When IrPd₁₂Au₃Sb₁₆ [#164] is calculated with DFT-r2SCAN, the mass density is 9.84 g cm⁻³, the decomposition energy (negative if stable) is 51 meV per atom, the cohesive energy Ec is 3.68 eV per atom and the N(EF) is 0.45 per eV per atom.
When Cs₂NH₂ [#5] is calculated with r²SCAN+rVV10, the mass density is 2.50 g cm⁻³, the decomposition energy (negative if stable) is 30 meV per atom, the cohesive energy Ec is 2.53 eV per atom and the N(EF) is 0.26 per eV per atom.
When Ta5Bi2Te2 [P4/mmm] is calculated with r²SCAN+rVV10, the mass density is 12.14 g cm⁻³, the decomposition energy (negative if stable) is 22 meV per atom, the cohesive energy Ec is 5.91 eV per atom and the N(EF) is 0.50 per eV per atom.
When NiHf(BO₃)₂ [#148] is calculated with DFT-r2SCAN, the mass density is 6.12 g cm⁻³, the decomposition energy (negative if stable) is 4 meV per atom and the cohesive energy Ec is 6.71 eV per atom.
We ran DFT-PBEsol on CsRu4Ga2Sb2 [P4/mmm] and found that its mass density is 8.19 g cm⁻³, its decomposition energy (negative if stable) is 207 meV per atom and its N(EF) is 1.07 per eV per atom.
When Ta₂C [#186] is calculated with DFT-r2SCAN, the mass density is 14.95 g cm⁻³ and the N(EF) is 0.251 per eV per atom. Experimentally, Ta2C (P-3m1) has a density of 15.1 g/cm³ (298 K).
We ran DFT-r2SCAN on Zr₅Ir₃Au₇ [#44] and found that its mass density is 14.76 g cm⁻³, its decomposition energy (negative if stable) is 50 meV per atom, its cohesive energy Ec is 5.59 eV per atom and its N(EF) is 0.42 per eV per atom.
We ran DFT-r2SCAN on cubic Hf3N4 [I-43d] and found that its mass density is 13.02 g cm⁻³, its decomposition energy (negative if stable) is 87 meV per atom and its cohesive energy Ec is 7.25 eV per atom. When it is measured, the density is 13.06 g/cm³ (cubic (c-Hf3N4)).
When Ba₂₄Th₇PaSbS₅₅ [#8] is calculated with r²SCAN+rVV10, the mass density is 4.70 g cm⁻³, the decomposition energy (negative if stable) is 34 meV per atom and the cohesive energy Ec is 5.13 eV per atom.
We ran DFT-r2SCAN on CaLa₃Hf₂Ru₂O₁₂ [#1] and found that its mass density is 7.74 g cm⁻³, its decomposition energy (negative if stable) is 107 meV per atom and its cohesive energy Ec is 6.71 eV per atom.
When Ag₈In₇CmTe₁₂Se₄ [#1] is calculated with r²SCAN+rVV10, the mass density is 6.04 g cm⁻³, the decomposition energy (negative if stable) is 63 meV per atom and the cohesive energy Ec is 3.19 eV per atom.
We ran r²SCAN+D4 on Te2SO7 [Pmn21] and found that its mass density is 4.76 g cm⁻³ and its decomposition energy (negative if stable) is 29 meV per atom. Experimentally, it has a density of 4.61 g/cm³ (calculated from X-ray cell).